[one-shot HSE06 on r²SCAN+rVV10 orbitals and geometries] free-standing (110) slab of monoclinic (P21/c) ZrO2 with 8 cation layers, with 3 NH3 taken up on each face per 39 Å² cell (remark: not checked against measurements; some molecules are loosely bound and turn easily; sensitive to the arrangement of H; the k-mesh can miss a band edge): ionisation energy (mean of both faces) = 6.12 eV, electron affinity averaged over both surfaces = 0.89 eV, theoretical band gap (counting any surface states) = 5.23 eV
[HSE06 on r²SCAN+rVV10 geometries] free-standing (110) slab of polar orthorhombic (Pca21) HfO2 with 8 cation layers, polar axis c, at +1.5% biaxial strain, bare (remark: this method missed its lab check; the k-mesh can miss a band edge): bulk-referenced ionization potential (average of the two surfaces) = 6.92 eV
[HSE06 on r²SCAN+rVV10 geometries] a free-standing (100) film of 6 cation layers cut from polar orthorhombic (Pca21) Hf0.5Zr0.5O2, polar axis c, Hf and Zr in alternate planes, with 4 H2O taken up on each face per 26 Å² cell (remark: this method missed its lab check; some molecules are loosely bound and turn easily; sensitive to the arrangement of H; the k-mesh can miss a band edge): ionisation energy I from bulk E_v at the surface with positive bound charge = 6.28 eV, ionisation energy from the bulk band edge (polarisation's negative face) = 6.57 eV